Computed values

- (101) face of α-cristobalite (SiO2) bearing 4.9 single silanols (≡Si–OH) per square nanometre, reaction Zn-O-H* + AlMe3 → Zn-O-AlMe2* + CH4 (next cycle's ligand exchange; following O-H* + ZnMe2 → O-ZnMe* + CH4 and then O-ZnMe* + H2O → O-Zn(OH)* + CH4; the grafted Zn is bonded to one O and one OH of the surface), A_cell = 1.63 nm²: transition-state theory on r2SCAN+rVV10 (remark: this method missed its lab check on barriers) log10 of the rate constant of crossing the barrier in s⁻¹ (from the adsorbed state, 100 °C) -0.4, log10 of the rate constant of crossing the barrier in s⁻¹ (from the adsorbed state, 200 °C) 2.6, log10 of the rate constant of crossing the barrier in s⁻¹ (from the adsorbed state, 300 °C) 4.6, log10 of the rate constant of crossing the barrier in s⁻¹ (from the adsorbed state, 400 °C) 6.0
- Si(100)-(2×1), with one OH and one H on each dimer, and every OH on the same side of the row, reaction O-H* + O-Sn(NMe2)3* → (O)2Sn(NMe2)2* + HNMe2 (later ligand exchange; following O-H* + Sn(NMe2)4 → O-Sn(NMe2)3* + HNMe2; the grafted Sn is bonded to one O of the surface), 1.18 nm² cell: transition-state theory on RPBE//r2SCAN+rVV10 (remark: r2SCAN+rVV10 missed its lab check on barriers; may be largely strain) log10 of the rate constant of crossing the barrier in s⁻¹ (100 °C) 7.5, log10 of the rate constant of crossing the barrier in s⁻¹ (200 °C) 8.5, log10 of the rate constant of crossing the barrier in s⁻¹ (300 °C) 9.2, log10 of the rate constant of crossing the barrier in s⁻¹ (400 °C) 9.7
- Ge(111), with one H on each top Ge atom, reaction Ge-H* + ZnEt2 → Ge-ZnEt* + C2H6 (ligand exchange on a hydrogen-ended surface), in-plane supercell area 1.25 nm²: transition-state theory on ωB97M-V//r2SCAN+rVV10 (remark: not checked against measurements) log10 of the rate constant of crossing the barrier in s⁻¹ (from the adsorbed state, 300 °C) 0.6, log10 of the rate constant of crossing the barrier in s⁻¹ (from the adsorbed state, 400 °C) 2.4
- H-terminated Si0.5Ge0.5(100)-(2×1) with one H per dimer atom, etch step (*Ge)(*Si)(*SiH)GeF + HF(g) + H2O(g) → (*Ge)(*Si)GeF2 + *SiH2 + H2O(g) (HF breaking the Ge-Si dimer bond, with H2O as the proton's relay), reacting Ge with initial Ge–F 1.77 Å, Ge–Si 2.40 and 2.46 Å and Ge–Ge 2.44 Å, 2.46 Å bond cleaved, 1.22 nm² supercell: transition-state theory on HSE06-D3(BJ)//r2SCAN+rVV10 with a ωB97M-V cluster correction (remark: r2SCAN+rVV10 missed its lab check on barriers; one random arrangement of the alloy) log10 of the rate constant of crossing the barrier in s⁻¹ (from the adsorbed state, 25 °C) -14.0, log10 of the rate constant of crossing the barrier in s⁻¹ (from the adsorbed state, 250 °C) -2.8, log10 of the rate constant of crossing the barrier in s⁻¹ (from the adsorbed state, 600 °C) 3.1
- amorphous Si3N4 with 4.3 NH2 and 4.3 NH per nm², etch step (*N)2SiF2 + HF(g) + NH3(g) → (*N)SiF3 + *NH + NH3(g) (HF breaking the Si-N back bond, with NH3 as the proton's relay; once the site has reacted with 1 HF), at the Si that starts bonded to F at 1.59, F at 1.60, N at 1.71 and N at 1.73 Å, whose 1.71 Å bond breaks, 1.16 nm² cell: transition-state theory on r2SCAN+rVV10 (remark: this method missed its lab check on barriers; a lower path may exist; its edge-sharing tetrahedra may be unusually reactive; one patch of a glass that a learned potential made; one site of one small amorphous model; the surface is metastable, as it has a lower form) log10 of the rate constant of crossing the barrier in s⁻¹ (from the adsorbed state, 25 °C) -3.8, log10 of the rate constant of crossing the barrier in s⁻¹ (from the adsorbed state, 250 °C) 3.2, log10 of the rate constant of crossing the barrier in s⁻¹ (from the adsorbed state, 600 °C) 7.0
- hydroxylated α-Al2O3(0001) with 15.3 bridging OH/nm², reaction Cr(CO)6 → Cr(CO)5* + CO (neutral ligand's displacement), in-plane supercell area 1.37 nm²: transition-state theory on r2SCAN+rVV10 (remark: not checked against measurements; the saddle may be that of another motion) log10 of the rate constant of crossing the barrier in s⁻¹ (from the adsorbed state, 300 °C) -0.5, log10 of the rate constant of crossing the barrier in s⁻¹ (from the adsorbed state, 400 °C) 1.6